Compound  Symmetry  Method  Result
rhombohedral SrGa2P2  R-3m, no. 166  r2SCAN  Ga NQCC (absolute value) 27.1 MHz; highest pure quadrupole resonance frequency of gallium 13.5 MHz; Vzz at the P nucleus -4.00 ×10²¹ V/m²; EFG asymmetry parameter η at the P site 0.00
tetragonal MgCoRu2C  P4/mmm, no. 123  r2SCAN  Co NQCC (absolute value) 21.3 MHz; highest pure quadrupole resonance frequency of cobalt 4.56 MHz; Vzz at the Ru nucleus 9.81 ×10²¹ V/m²; EFG asymmetry parameter η at the Ru site 0.74; Ru NQCC (absolute value) 109 MHz; highest pure quadrupole resonance frequency of ruthenium 30.1 MHz
monoclinic NbOCl2 (niobium oxide dichloride)  C2/m, no. 12  r2SCAN+rVV10  O NQCC (absolute value) 1.22 MHz; highest pure quadrupole resonance frequency of oxygen 0.364 MHz
orthorhombic CrSbO4 (chromium antimonate)  Cmmm, no. 65  r2SCAN+U  Sb NQCC (absolute value) 144 MHz; highest pure quadrupole resonance frequency of antimony 38.7 MHz
HfZr2AgN  P4/mmm  r2SCAN  Zr NQCC (absolute value) 57.9 MHz; highest pure quadrupole resonance frequency of zirconium 17.4 MHz; Vzz at the Ag nucleus -1.27 ×10²¹ V/m²; EFG asymmetry parameter η at the Ag site 0.00; Vzz at the N nucleus 0.04 ×10²¹ V/m²
tetragonal ordered HfIn0.5Al0.5  P4/mmm, no. 123  r2SCAN  In NQCC (absolute value) 259 MHz; highest pure quadrupole resonance frequency of indium 43.2 MHz; Vzz at the Al nucleus -2.79 ×10²¹ V/m²; EFG asymmetry parameter η at the Al site 0.00; Al NQCC (absolute value) 9.88 MHz; highest pure quadrupole resonance frequency of aluminum 2.97 MHz
AgSCN  C2/c  r2SCAN  N NQCC (absolute value) 1.67 MHz; highest pure quadrupole resonance frequency of nitrogen 1.41 MHz; Vzz at the S nucleus 20.1 ×10²¹ V/m²; EFG asymmetry parameter η at the S site 0.45; S NQCC (absolute value) 33.8 MHz; highest pure quadrupole resonance frequency of sulfur 17.5 MHz
tetragonal Cs2NaUOF5  I4mm, no. 107  r2SCAN+U  Na NQCC (absolute value) 0.106 MHz; highest pure quadrupole resonance frequency of sodium 0.056 MHz; Vzz at the O nucleus -2.02 ×10²¹ V/m²; EFG asymmetry parameter η at the O site 0.05; O NQCC (absolute value) 1.25 MHz; highest pure quadrupole resonance frequency of oxygen 0.375 MHz
ScGaGe  Cmcm  r2SCAN  Ga NQCC (absolute value) 5.44 MHz; highest pure quadrupole resonance frequency of gallium 2.83 MHz; Vzz at the Ge nucleus 12.6 ×10²¹ V/m²; EFG asymmetry parameter η at the Ge site 0.86; Ge NQCC (absolute value) 59.9 MHz; highest pure quadrupole resonance frequency of germanium 9.36 MHz
tetragonal ScZrFeCo  P4mm, no. 99  r2SCAN  Co NQCC (absolute value) 23.3 MHz; highest pure quadrupole resonance frequency of cobalt 4.99 MHz
Ti4InGa5  P4/m  r2SCAN  In NQCC (absolute value) 210 MHz; highest pure quadrupole resonance frequency of indium 35.0 MHz
monoclinic Ba2GaAsO  P21/m, no. 11  r2SCAN+rVV10  As NQCC (absolute value) 89.5 MHz; highest pure quadrupole resonance frequency of arsenic 47.6 MHz; Vzz at the O nucleus 4.74 ×10²¹ V/m²; EFG asymmetry parameter η at the O site 0.42; O NQCC (absolute value) 2.94 MHz; highest pure quadrupole resonance frequency of oxygen 0.853 MHz
Sr2Pd2Si  C2/c  r2SCAN  Pd NQCC (absolute value) 220 MHz; highest pure quadrupole resonance frequency of palladium 64.1 MHz; Vzz at the Si nucleus -1.35 ×10²¹ V/m²; EFG asymmetry parameter η at the Si site 0.12
tetragonal CaNi2Sb2  I4/mmm, no. 139  r2SCAN  Ni NQCC (absolute value) 3.85 MHz; highest pure quadrupole resonance frequency of nickel 1.93 MHz; Vzz at the Sb nucleus 20.4 ×10²¹ V/m²; EFG asymmetry parameter η at the Sb site 0.00; Sb NQCC (absolute value) 267 MHz; highest pure quadrupole resonance frequency of antimony 80.2 MHz
NiPdAlF6  C2/c  r2SCAN+U  Al NQCC (absolute value) 4.16 MHz; highest pure quadrupole resonance frequency of aluminum 1.23 MHz
hexagonal Au6ZnAl  P-6m2, no. 187  r2SCAN  Al NQCC (absolute value) 0.377 MHz; highest pure quadrupole resonance frequency of aluminum 0.113 MHz